{"formula": "HfTa₂Te₆", "sg": "C2/m", "xc": "MACE-MPA-0 (machine-learned potential)", "remark": "doubtful: it includes the strain energy of another functional's geometry", "formation energy [eV per atom]": -0.52}
{"formula": "KLiCu2Cl4", "sg": "I222", "xc": "HSE06 hybrid DFT", "formation energy [eV per atom]": -1.34}
{"formula": "Hf₂ZrCo", "sg": "Cmc2₁", "xc": "OFR2", "remark": "doubtful: it includes the strain energy of another functional's geometry", "formation energy [eV per atom]": -0.21}
{"formula": "AgCu3Au4Sn4", "sg": "C2/m", "xc": "r2SCAN+D3(BJ)-ATM", "formation energy [eV per atom]": -0.06}
{"formula": "Cs₃Cl₂Br", "sg": "P3̄m1", "xc": "r2SCAN meta-GGA", "formation energy [eV per atom]": -2.20}
{"formula": "chalcopyrite ZnSiAs2", "sg": "I-42d", "xc": "BEEF-vdW", "formation energy [eV per atom]": -0.18, "lab value": "formation enthalpy -0.241 eV/atom"}
{"formula": "ZrIrAs", "sg": "P6̄2m", "xc": "r2SCAN meta-GGA", "remark": "doubtful: it includes the strain energy of another functional's geometry", "formation energy [eV per atom]": -0.93}
{"formula": "Hf2Co2In", "sg": "P4/mbm", "xc": "HSE06 hybrid DFT", "remark": "doubtful: it includes the strain energy of another functional's geometry", "formation energy [eV per atom]": -0.16}
{"formula": "Ca₄Co₄B₃C", "sg": "I4mm", "xc": "OFR2", "remark": "doubtful: it includes the strain energy of another functional's geometry", "formation energy [eV per atom]": -0.33}
{"formula": "Ba₃Sr₂CaO₆", "sg": "C2", "xc": "vdW-DF-C09", "remark": "doubtful: it includes the strain energy of another functional's geometry", "formation energy [eV per atom]": -3.09}
{"formula": "Cs₃Ag₂Cl₃Br₂", "sg": "I4/mmm", "xc": "HSE06 hybrid DFT", "formation energy [eV per atom]": -1.47}
{"formula": "BaPb₃Ca₄Te₈", "sg": "I4/mmm", "xc": "HSE06 hybrid DFT", "formation energy [eV per atom]": -1.32}